First-principles data

Within MACE-MPA-0 (machine-learned potential), Fe2Rh3Pt2Ni intermetallic (space group Pmm2) is found to have an energy of formation of -0.05 eV per atom.

Within PET-OMAD-S (machine-learned potential), Ba3Mg3In2Ga intermetallic (space group P-62m) is found to have a lowest optical phonon at the zone centre (negative if imaginary) of 39.68 cm⁻¹.

Within PBEsol0, the lithium strontium copper oxide LiSr2CuO4 (space group P4/mmm) is found to have a volume of 12.8 Å³ per atom.

AlGa7Se5Te3 (space group P3m1) was studied in B1WC, where its calculated smallest direct gap equals 1.406 eV.